Compound  Space group  System  Theory  Remark  Result
Sn3SiGe4  P-43m  P substituting for Ge, 25% P  DFT (r2SCAN)  doubtful  DOS within ~0.4 eV of E<sub>F</sub> 0.280 states/eV per atom
NaBiSSe  R3m  (11-20) surface, 4.1 Å film  AM05  -  conduction band minimum below the vacuum level 2.48 eV
orthorhombic TiTaGe<sub>2</sub>(010) slab  Amm2  7.5 Å slab  DFT (r2SCAN)  doubtful: it includes the strain energy of another functional's geometry  surface formation energy 1.68 J m-2
orthorhombic FeCoB<sub>2</sub>  Pmc2<sub>1</sub>  -  DFT (r2SCAN)  -  calculated band gap E<sub>g</sub> 0.00 eV
orthorhombic Ag<sub>2</sub>CuAl<sub>2</sub>(010) slab  Immm  5.9 Å slab  DFT (PBEsol)  -  DOS within ~0.2 eV of E<sub>F</sub> 0.431 states/eV per atom
trigonal Y<sub>2</sub>InGa<sub>3</sub>N<sub>6</sub>  P31m  -  PET-OMAD-S (machine-learned potential)  -  cell volume per atom 14.2 Å³/atom
B2 NiGa  Pm-3m  Cu substituting for Ni, 1 in 16  DFT (PBE)  -  ΔE<sub>sub</sub> 0.70 eV
rhombohedral CdMnTe<sub>2</sub>(11-20) slab  R3m  9.2 Å slab  DFT (PBE)  not the ground state  conduction band minimum below the vacuum level 4.26 eV
tetragonal Ba<sub>2</sub>ScTaO<sub>6</sub>  P4/mmm  nitrogen incorporated on the oxygen sublattice (next to 1 Ta), 1 of 24 replaced  r²SCAN+D3(BJ)  -  total spin magnetic moment of the cell 1 Bohr magnetons; largest atomic spin magnetic moment 0.518 Bohr magnetons
triclinic Mn<sub>4</sub>Al<sub>11</sub>  P-1  zinc incorporated on the aluminum sublattice (site 3 of 6), 1 of 22 replaced  DFT (PBEsol)  -  ΔE<sub>sub</sub> 0.56 eV
Fe2NiO3  I4/mmm  -  PET-OMat-S (machine-learned potential)  -  cell volume per atom 10.2 Å³/atom
hexagonal MoRu(11-20) slab  P-6m2  9.6 Å slab  DFT (PBEsol)  -  surface formation energy 2.98 J m-2